{"formula": "zinc-blende GaAs", "sg": "F-43m", "case": "Ga on As's site, charge +1, spin 3/2, about Td symmetry", "xc": "DD-PBE0 on HSE06 geometries", "remark": "the ground state is unsure", "net spin on all the As atoms [electrons]": 1.20, "net spin on all the Ga atoms [electrons]": 1.80}
{"formula": "quartz (SiO2)", "sg": "P3221", "case": "As_Si-Vac_O complex, charge state 0, total spin 1/2, approximate point group C1", "xc": "hybrid DFT (HSE06)", "net spin on all the As atoms [electrons]": 0.17, "net spin on all the O atoms [electrons]": 0.29, "net spin on all the Si atoms [electrons]": 0.54}